First-principles data

bare (110) face of RuAl, O atom (bonded to C, and to Ru of the surface; one of 2 alike) of intact adsorbed CO2, adsorbed at an areal density of 1.00/nm² by PBEsol ΔSCF on r²SCAN+rVV10 geometries (remark: not checked against measurements) => core-level O 1s binding-energy shift (relative to O bonded to C in gaseous CO2, after adding the adsorbate-free surface's work function) -5.74 eV
amorphous In-Ga-Zn oxide (In:Ga:Zn = 1:3:2), O atom (of a hydroxyl; neighbours Ga at 1.90 Å (which has 4 O), Ga at 1.96 Å (4 O); H at 0.991 Å; 0.99 Å from the defect) at interstitial H (charge -1; as a hydroxyl; nearest metals Ga at 2.4 Å, Ga at 2.5 Å, Ga at 2.5 Å, Ga at 2.7 Å and In at 3.3 Å) by r²SCAN ΔSCF (remark: a learned potential made the glass; it may ionize in a larger cell; metals trap two of the electrons, and in HSE06 such forms are almost never as stable as charge +1; without the cell's charged background, about 0.2 eV higher per unit of positive charge) => core-level O 1s binding-energy shift (relative to its element's mean in the defect-free film) 1.31 eV
amorphous InGaZnO4 of low density (5.24 g/cm³), O atom (of a hydroxyl; neighbours In at 2.07 Å (which has 6 O), In at 2.11 Å (6 O); H at 0.977 Å; 0.98 Å from the defect) at an O vacancy holding two H (charge +2; as one H on metal and a hydroxyl; the missing O was bonded to 2 Ga and 2 Zn; nearest metals Ga at 1.8 Å, Ga at 1.9 Å, Zn at 2.6 Å, Zn at 3.4 Å and Zn at 3.6 Å) by HSE06 ΔSCF on r²SCAN geometries (remark: a learned potential made the glass; includes a lasting rearrangement of the glass; without the cell's charged background, about 0.2 eV higher per unit of positive charge) => core-level O 1s binding-energy shift (relative to its element's mean in the defect-free film) 0.86 eV
amorphous InGaZnO$_{4}$ with an amorphous Al$_{2}$O$_{3}$ overlayer, O atom (bonded to 3 Al at 1.77 to 1.82 Å; 1.4 Å into the amorphous Al2O3 from the interface) in a stack by PBEsol ΔSCF on HSE06 geometries (remark: atoms' shifts narrowly missed their lab check; one small model of the interface; the band offset between the layers probably has the wrong sign) => core-level O 1s binding-energy shift (relative to the mean line inside the amorphous InGaZnO4) 1.22 eV, initial-state part of the O 1s shift (relative to the mean line inside the amorphous InGaZnO4) -0.17 eV, final-state (screening) part of the O 1s shift (relative to the mean line inside the amorphous InGaZnO4) 1.39 eV
a-In–Ga–Zn–O with cation ratio In:Ga:Zn = 2:1:1, O atom (neighbours Ga at 1.82 Å (which has 4 O), In at 2.12 Å (6 O), Zn at 2.14 Å (5 O); 3.02 Å from the defect) at an O vacancy holding one H (charge +1; as H on metal; the missing O was bonded to 2 In and 1 Ga; nearest metals In at 2.1 Å, In at 2.1 Å, Ga at 2.8 Å, Zn at 3.7 Å and Ga at 3.9 Å) by HSE06 ΔSCF on r²SCAN geometries (remark: not checked against measurements; a learned potential made the glass; includes a lasting rearrangement of the glass; without the cell's charged background, about 0.2 eV higher per unit of positive charge) => core-level O 1s binding-energy shift (relative to its element's mean in the defect-free film) -0.56 eV
Hf$_{0.5}$Zr$_{0.5}$O$_{2}$/SiO$_{2}$ on a (001)-oriented silicon substrate, O atom (bonded to 2 Si at 1.60 Å with an angle of 158°; 3.0 Å into the amorphous SiO2 from the SiO2/Hf0.5Zr0.5O2 interface nearest the channel's upper face) in a stack by HSE06 ΔSCF (remark: atoms' shifts narrowly missed their lab check; one small model of the interface) => core-level O 1s binding-energy shift (relative to the mean line inside the amorphous SiO2 on the channel's upper face) -0.07 eV
amorphous InGaO_x (In/Ga = 1/1), O atom (neighbours Ga at 1.81 Å (which has 4 O), Ga at 1.83 Å (4 O), In at 2.19 Å (6 O); 1.63 Å from the defect) at an O vacancy (charge +2; the missing O was bonded to 1 In and 3 Ga; nearest metals In at 2.0 Å, Ga at 2.3 Å, Ga at 2.5 Å, Ga at 2.6 Å and Ga at 2.9 Å) by LAK ΔSCF on r²SCAN geometries (remark: not checked against measurements; a learned potential made the glass; without the cell's charged background, about 0.2 eV higher per unit of positive charge) => core-level O 1s binding-energy shift (relative to its element's mean in the defect-free film) 0.49 eV
HfO2/SiO2 on Si(001), mean line of the regular O atoms inside the amorphous HfO2 in a stack by PBEsol ΔSCF on HSE06 geometries (remark: one small model of the interface; includes this model's interface dipole) => core-level O 1s binding-energy shift (relative to the mean line inside the amorphous SiO2 on the channel's upper face) -1.32 eV
amorphous In2O3, O atom (neighbours In at 2.10 Å (which has 5 O), In at 2.11 Å (6 O), In at 2.13 Å (5 O); 2.68 Å from the defect) at interstitial H (charge -1; as H on metal; nearest metals In at 1.8 Å, In at 2.0 Å, In at 2.5 Å, In at 3.3 Å and In at 3.7 Å) by HSE06 ΔSCF on r²SCAN geometries (remark: not checked against measurements; a learned potential made the glass; usually not the lowest form at this charge; without the cell's charged background, about 0.2 eV higher per unit of positive charge) => core-level O 1s binding-energy shift (relative to its element's mean in the defect-free film) -0.54 eV
p(2×2) asymmetric-dimer reconstruction of clean Si(100), O atom (bonded to C and Ti; one of 2 alike) of intact adsorbed Ti(OMe)4, adsorbed at an areal density of 0.85/nm² by PBEsol ΔSCF on r²SCAN+rVV10 geometries (remark: not checked against measurements; less sure, as electrons probably drifted into a level that the hole pulls down) => core-level O 1s binding-energy shift (relative to O bonded to C and Ti in gaseous Ti(OMe)4) -0.17 eV
hexagonal lanthanum oxide, Si atom occupying a La lattice site, charge -1, atom: O with 1 Si at 1.82 Å and 5 La at 2.59 to 2.97 Å, 1.8 Å from the defect by r²SCAN ΔSCF (remark: such values missed their lab check) => core-level O 1s binding-energy shift (relative to the same site in the perfect crystal) 0.92 eV, core-level O 1s binding-energy shift (relative to the mean over O's sites in the perfect crystal) 0.65 eV, initial-state part of the O 1s shift (relative to the same site in the perfect crystal) 0.59 eV, final-state (screening) part of the O 1s shift (relative to the same site in the perfect crystal) 0.33 eV
SiO$_{2}$ on (11$\bar{2}$0) 4H-SiC, O atom (bonded to 2 Si at 1.61 Å with an angle of 126°; 5.4 Å into the amorphous SiO2 from the interface) in a stack by PBEsol ΔSCF on HSE06 geometries (remark: atoms' shifts narrowly missed their lab check; one small model of the interface) => core-level O 1s binding-energy shift (relative to the mean line inside the amorphous SiO2) 0.00 eV, initial-state part of the O 1s shift (relative to the mean line inside the amorphous SiO2) -0.02 eV, final-state (screening) part of the O 1s shift (relative to the mean line inside the amorphous SiO2) 0.02 eV
Si$_{0.5}$Ge$_{0.5}$(100)(2×1) surface with one hydrogen atom bonded to each end of every dimer, O atom (in C4H12HfO4; bonded to C and Hf; O-C 1.40 Å, O-Hf 1.92 Å; one of 2 alike) of reacted Hf(OMe)4 (inserted into a surface Ge-Si bond), adsorbed at an areal density of 0.82/nm² by PBEsol ΔSCF on r²SCAN+rVV10 geometries (remark: not checked against measurements; one random arrangement of the alloy; other products may be lower) => core-level O 1s binding-energy shift (relative to O bonded to C and Hf in gaseous Hf(OMe)4) -0.43 eV
SiO$_{2}$ on InGaZnO$_{4}$ (both amorphous, model 2), O atom (bonded to 2 Si at 1.67 to 1.72 Å and 1 In at 2.28 Å; 4.9 Å from the defect's centre; 1.8 Å into the amorphous SiO2 from the interface) at an O vacancy (charge +2; 0.4 Å into the amorphous SiO2 from the interface) in a stack by HSE06 ΔSCF (remark: atoms' shifts narrowly missed their lab check; one small model of the interface; includes a wider rearrangement of the stack) => core-level O 1s binding-energy shift (relative to the same atom without the defect) 1.52 eV
β-gallium oxide [C2/m, #12], Y atom occupying a Ga lattice site, charge 0, on the Ga site with 6 O at 1.94 to 2.07 Å, atom: O with 3 Ga at 1.86 to 1.98 Å, 3.1 Å from the defect by HSE06 ΔSCF on r²SCAN geometries (remark: such values missed their lab check) => core-level O 1s binding-energy shift (relative to the same site in the perfect crystal) 0.21 eV, core-level O 1s binding-energy shift (relative to the mean over O's sites in the perfect crystal) 0.34 eV
clean Mo(110), O atom (bonded to 3 Mo of the surface) of reacted CO2 (split into O (on Mo) and CO (on Mo)), adsorbed at an areal density of 0.89/nm² by RPBE ΔSCF on r²SCAN+rVV10 geometries (remark: not checked against measurements; other products may be lower) => core-level O 1s binding-energy shift (relative to O bonded to C in gaseous CO2, after adding the adsorbate-free surface's work function) -6.47 eV
amorphous Al$_{2}$O$_{3}$ with an amorphous ZrO$_{2}$ overlayer, O atom (bonded to 3 Al at 1.81 to 1.83 Å; 2.4 Å from the defect's centre; 3.9 Å into the amorphous Al2O3 from the interface) at an O vacancy (charge 0; 5.2 Å into the amorphous Al2O3 from the interface) in a stack by HSE06 ΔSCF (remark: atoms' shifts narrowly missed their lab check; one small model of the interface) => core-level O 1s binding-energy shift (relative to the same atom without the defect) 0.23 eV
a-In–Ga–Zn–O with cation ratio In:Ga:Zn = 5:1:6, O atom (neighbours Zn at 1.93 Å (which has 4 O), Zn at 1.95 Å (3 O), In at 2.06 Å (4 O); 3.0 Å from the defect) at an O vacancy holding one H (charge -1; as H on metal; the missing O was bonded to 1 In, 1 Ga and 1 Zn; nearest metals Ga at 1.8 Å, Zn at 2.1 Å, In at 2.7 Å, In at 3.0 Å and Zn at 3.0 Å) by LAK ΔSCF on r²SCAN geometries (remark: not checked against measurements; a learned potential made the glass; it may ionize in a larger cell; metals trap two of the electrons, and in HSE06 such forms are almost never as stable as charge +1; includes a lasting rearrangement of the glass; without the cell's charged background, about 0.2 eV higher per unit of positive charge) => core-level O 1s binding-energy shift (relative to its element's mean in the defect-free film) 0.16 eV
alpha-quartz SiO2 [P3221], C on Si's site next to interstitial O, charge 0, atom: O with 1 C at 1.41 Å and 1 O at 1.46 Å, part of the defect by r²SCAN ΔSCF (remark: such values missed their lab check) => core-level O 1s binding-energy shift (relative to the perfect crystal) 1.56 eV, initial-state part of the O 1s shift (relative to the perfect crystal) 2.10 eV, final-state (screening) part of the O 1s shift (relative to the perfect crystal) -0.54 eV
monoclinic hafnium oxide, Mg-vacancy pair (Mg$_{Hf}$–v$_{O}$), charge -2, on the O site with 4 Hf at 2.14 to 2.25 Å, atom: O with 2 Hf at 1.99 to 2.07 Å and 1 Mg at 2.02 Å, 2.0 Å from the defect by r²SCAN ΔSCF (remark: such values missed their lab check) => core-level O 1s binding-energy shift (relative to the same site in the perfect crystal) -0.93 eV, core-level O 1s binding-energy shift (relative to the mean over O's sites in the perfect crystal) -1.17 eV, initial-state part of the O 1s shift (relative to the same site in the perfect crystal) -0.99 eV, final-state (screening) part of the O 1s shift (relative to the same site in the perfect crystal) 0.06 eV
layer of (001)-oriented m-HfO$_{2}$ with an amorphous SiO$_{2}$ underlayer, O atom (bonded to 1 H at 0.97 Å and 2 Hf at 2.06 to 2.17 Å; bonded to the added H; 0.5 Å into the monoclinic HfO2 from the interface) at an O vacancy with added 2 H (charge +4; 0.9 Å into the amorphous SiO2 from the interface) in a stack by HSE06 ΔSCF (remark: atoms' shifts narrowly missed their lab check; one small model of the interface; includes a wider rearrangement of the stack; atoms move off their sites; the passivant doesn't stay bonded at the defect; the defect has rebonded away from its first site) => core-level O 1s binding-energy shift (relative to the mean line inside the monoclinic HfO2 without the defect) 2.89 eV
amorphous GaZnO_x (Ga/Zn = 1/2), O atom (neighbours Ga at 1.87 Å (which has 4 O), Zn at 1.97 Å (4 O), Zn at 2.00 Å (4 O), Zn at 2.17 Å (4 O)), pristine, quenched model 1 by HSE06 ΔSCF on r²SCAN geometries (remark: not checked against measurements; a learned potential made the glass) => core-level O 1s binding-energy shift (relative to its element's mean in the defect-free film) 0.57 eV
clean Co(0001), O atom (in CO; bonded to C) of reacted Mo(CO)6 (split into C5MoO5 (on Co) and CO (on Co)), adsorbed at an areal density of 1.19/nm² by r²SCAN ΔSCF on r²SCAN+rVV10 geometries (remark: not checked against measurements; other products may be lower) => core-level O 1s binding-energy shift (relative to O bonded to C in gaseous hexacarbonylmolybdenum, after adding the adsorbate-free surface's work function) -4.01 eV, initial-state part of the O 1s shift (relative to O bonded to C in gaseous hexacarbonylmolybdenum, after adding the adsorbate-free surface's work function) -0.93 eV, final-state (screening) part of the O 1s shift (relative to O bonded to C in gaseous hexacarbonylmolybdenum, after adding the adsorbate-free surface's work function) -3.08 eV
a-In–Ga–Zn–O with cation ratio In:Ga:Zn = 10:1:1, O atom (of a hydroxyl; neighbours In at 2.24 Å (which has 6 O), In at 2.28 Å (6 O), In at 2.36 Å (6 O); H at 0.974 Å; 0.97 Å from the defect) at interstitial H (charge +1; as a hydroxyl; nearest metals In at 2.5 Å, In at 2.6 Å, In at 2.7 Å, In at 2.9 Å and In at 3.1 Å) by r²SCAN ΔSCF (remark: a learned potential made the glass; includes a lasting rearrangement of the glass; without the cell's charged background, about 0.2 eV higher per unit of positive charge) => core-level O 1s binding-energy shift (relative to its element's mean in the defect-free film) 1.96 eV